Zr5P2Se4 (C2/m), Sc substituting for Zr (site 1 of 3), 1 in 15 by PET-OMAD-S (machine-learned potential) (remark: doubtful: it includes the strain energy of another functional's geometry) -> energy of substitution -0.67 eV
CdI2-type HfTe<sub>2</sub>, Sn<sub>Te</sub> center, sublattice concentration 1/18 by r2SCAN+D3(BJ) -> energy of substitution 2.71 eV
Zr4MoIr3 (I4/mmm), Co substituting for Ir (site 2 of 2), 1 in 12 by r2SCAN -> energy of substitution 1.08 eV
TaNi (P6<sub>3</sub>/mmc, No. 194), Pd<sub>Ni</sub> center, sublattice concentration 1/18 by PET-OMat-S (machine-learned potential) -> energy of substitution 0.21 eV
L12 CoPt<sub>3</sub>, Hf<sub>Co</sub> center, sublattice concentration 1/8 by r2SCAN+rVV10 (remark: doubtful: it includes the strain energy of another functional's geometry) -> energy of substitution -3.76 eV
B1 PbS, Pd<sub>Pb</sub> center, sublattice concentration 1/16 by r2SCAN -> energy of substitution 2.55 eV
PbSnSSe (P21/m), P substituting for Se, 1 in 8 by MACE-MPA-0 (machine-learned potential) -> energy of substitution 1.40 eV
Sc<sub>2</sub>IrO<sub>6</sub> (P4<sub>2</sub>/mnm, No. 136), Sr<sub>Sc</sub> center, sublattice concentration 1/8 by optB86b-vdW (remark: doubtful: it includes the strain energy of another functional's geometry) -> energy of substitution 4.07 eV
chalcopyrite ZnSnAs<sub>2</sub>, Pd<sub>Zn</sub> center, sublattice concentration 1/8 by PET-OMAD-S+D3(BJ) (machine-learned potential) -> energy of substitution 0.82 eV
LiInW<sub>2</sub>O<sub>8</sub> (C2/c, No. 15), Cu<sub>Li</sub> center, sublattice concentration 1/4 by vdW-DF2 (remark: doubtful: it includes the strain energy of another functional's geometry) -> energy of substitution 3.50 eV
Nb3B4 (C2/m), F substituting for B (9-fold site), 1 in 20 by PET-MAD-S 1.6 (machine-learned potential) -> energy of substitution 0.27 eV
Ag5SbS4 (Cmc21), Cd substituting for Sb, 1 in 4 by PBEsol -> energy of substitution 0.49 eV
Al<sub>2</sub>O<sub>3</sub> (Pbcn, No. 60), Pd<sub>Al</sub> center, sublattice concentration 1/16 by PBEsol -> energy of substitution 7.65 eV
Ba<sub>2</sub>In<sub>2</sub>O<sub>5</sub> (C2/m, No. 12), Pb<sub>In</sub> center, sublattice concentration 1/8 by r2SCAN+rVV10 (remark: doubtful: it includes the strain energy of another functional's geometry) -> energy of substitution 2.24 eV
CoAl<sub>11</sub> (P-3m1, No. 164), Pt<sub>Co</sub> center, sublattice concentration 1/4 by MACE-MPA-0 (machine-learned potential) -> energy of substitution -0.93 eV
MgPtCu<sub>4</sub> (F-43m, No. 216), In<sub>Mg</sub> center, sublattice concentration 1/4 by PET-OMat-S (machine-learned potential) -> energy of substitution 0.75 eV
In<sub>4</sub>Sn (C2/m, No. 12), Mg<sub>Sn</sub> center, sublattice concentration 1/6 by PBEsol -> energy of substitution -0.03 eV
Zr3NiCu2Al3 (P31m), Zn substituting for Cu, 1 in 6 by LDA (remark: doubtful: it includes the strain energy of another functional's geometry) -> energy of substitution -0.19 eV
HfZr<sub>3</sub>Al<sub>2</sub>C<sub>2</sub> (P3m1, No. 156), Ge<sub>C</sub> center (next to 6 Zr), sublattice concentration 1/8 by BEEF-vdW (remark: doubtful: it includes the strain energy of another functional's geometry) -> energy of substitution 3.19 eV
La<sub>2</sub>MnIr<sub>3</sub> (R-3m, No. 166), Ag<sub>Ir</sub> center, sublattice concentration 1/12 by r2SCAN+rVV10 (remark: doubtful: it includes the strain energy of another functional's geometry) -> energy of substitution 1.24 eV
Sc<sub>2</sub>Pt<sub>3</sub>CuSi<sub>4</sub> (P-4m2, No. 115), Ag<sub>Pt</sub> center (12-fold site), sublattice concentration 1/12 by LDA (remark: doubtful: it includes the strain energy of another functional's geometry) -> energy of substitution 1.80 eV
2H-CuAlO<sub>2</sub>, Te<sub>Al</sub> center, sublattice concentration 1/8 by PBEsol -> energy of substitution 10.30 eV
TaWS3Se (P1), Cl substituting for Se (next to 2 Ta and 1 W), 1 in 4 by r2SCAN+D3(BJ) -> energy of substitution -0.99 eV
HfSe<sub>3</sub> (P2<sub>1</sub>/m, No. 11), Ru<sub>Hf</sub> center, sublattice concentration 1/8 by rVV10 -> energy of substitution 4.21 eV